DFT results

GaN, substitutional Al on the Ga site paired with substitutional Cd on the Ga site, charge state -1 by r²SCAN → Bader atomic charge at a single N site (distance to defect centre: 3.6 Å) -1.59 e, 4-atom average of the Ga net atomic charge (Bader) at 4.2 Å from the defect center 1.61 e, Bader atomic charge at a single Ga site (distance to defect centre: 4.3 Å) 1.61 e, Bader atomic charge at a single Ga site (distance to defect centre: 4.8 Å) 1.61 e
h-BN [P63/mmc], O on N's site next to Si on B's site, at the measured lattice, charge -2 by r²SCAN → Bader atomic charge at a single N site (distance to defect centre: 1.8 Å) -2.21 e, Bader charge of one B atom 1.9 Å from the defect center (lower value of the 2 types at that distance) 1.04 e, Bader charge of one B atom 1.9 Å from the defect center (higher value of the 2 types at that distance) 2.27 e, Bader atomic charge at a single N site (distance to defect centre: 2.2 Å) -2.24 e, Bader atomic charge at a single N site (distance to defect centre: 2.5 Å) -2.22 e, Bader atomic charge at a single B site (distance to defect centre: 2.5 Å) 2.21 e
2×1-reconstructed Si(100) slab with both atoms of every dimer singly H-terminated, N atom (in C6H18N3V; bonded to 2 C and V; one of 3 alike) of the adsorbed product of the step Si-H* + V(NMe2)4 → Si-V(NMe2)3* + HNMe2, 0.85 nm⁻² coverage by r²SCAN on r²SCAN+rVV10 geometries (remark: the product may have lower forms) → Q$_{Bader}$ of N (ground state) -1.24 e, QTAIM charge of N in the presence of the core hole, including the hole's charge -1.18 e, core-hole-induced increase in the adsorbate's Bader electron count (overestimates CT) 0.27, max–min spread in initial-state N 1s chemical shifts among like atoms 0.35 eV
Si2N2O [Cmc21], Cu on Si's site, charge -3 by r²SCAN → 2-atom average of the N net atomic charge (Bader) at 3.3 Å from the defect center -2.33 e, Bader atomic charge at a single O site (distance to defect centre: 3.4 Å) -1.66 e, Bader atomic charge at a single N site (distance to defect centre: 3.4 Å) -2.34 e